First-principles data

1. Cr3Te5 (Pm-3m): phonons alone in PBEsol, with the spins held in order, at 300 K phonon-limited resistivity at 300 K 14.73 μΩ cm, phonon-limited mean free path of electrons at 300 K 13.4 nm
2. tetragonal Hf3Al7Si2 (#119), spin-orbit: if heavy: the Boltzmann equation for a metal (on r²SCAN's electron-phonon coupling, with PBEsol's spin-orbit correction) phonon-limited resistivity at 300 K 16.59 μΩ cm, phonon-limited resistivity at 300 K along the best direction in r2SCAN, with any correction for spin-orbit coupling 13.12 μΩ cm, ratio of the highest to the lowest resistivity by direction in r2SCAN, with any correction for spin-orbit coupling 2.68, mean free path of electrons at 300 K in r2SCAN, with any correction for spin-orbit coupling 22.2 nm, Drude lifetime of the electrons at 300 K in r2SCAN, with any correction for spin-orbit coupling 32.3 fs, resistivity at 300 K of a square wire 8 nm wide in r2SCAN, with any correction for spin-orbit coupling 53.4 μΩ cm
3. Y3Zn2N4 (R-3m), spin-orbit: if heavy: phonons alone in r²SCAN, at 300 K phonon-limited resistivity at 300 K 21.05 μΩ cm, mean free path of electrons at 300 K in r2SCAN, with any correction for spin-orbit coupling 14.0 nm
4. orthorhombic Sc4GeAs3 (#65), spin-orbit: if heavy: phonons alone in r²SCAN, at 300 K phonon-limited resistivity at 300 K 25.33 μΩ cm, mean free path of electrons at 300 K in r2SCAN, with any correction for spin-orbit coupling 13.2 nm